DFT results

Compound, Symmetry, Method, Remark, Result
Cs6B2SO5, "Pm, No. 6", r²SCAN+D3(BJ), doubtful, hole mass (harmonic mean over directions) 7.125 m_e
BaRaSr4S6, "C2/m, No. 12", OFR2, -, hole mass (harmonic mean over directions) 0.579 m_e
NaLuPo2, "R-3m, No. 166", WC, -, hole mass (harmonic mean over directions) 0.171 m_e
Pb3Hg2ZnS6, P3m1, DFT-LDA, -, hole mass (harmonic mean over directions) 0.275 m_e
Cd3Mg2SeTe4, R3m, DFT (PBEsol), -, hole mass (harmonic mean over directions) 0.235 m_e; shear modulus (Hill average) 13.04 GPa; Young's modulus (Hill average) 35.34 GPa; elastic constant C11 62.08 GPa; elastic constant C12 31.66 GPa
lanthanum orthoantimonate, "C2/c, No. 15", r2SCAN meta-GGA, doubtful, hole mass (harmonic mean over directions) 2.000 m_e
SbScO3, R3m, DFT (PBEsol), -, hole mass (harmonic mean over directions) 1.668 m_e; shear modulus (Hill average) 34.28 GPa; Young's modulus (Hill average) 90.79 GPa; highest zone-centre vibration of the computed cell 718.5 cm⁻¹; Poisson's ratio (Hill average) 0.324; longitudinal speed of sound in a polycrystal 5.178 km/s
cadmium aluminum oxide, "Pnma, No. 62", r²SCAN+D3(BJ), doubtful, hole mass (harmonic mean over directions) 3.174 m_e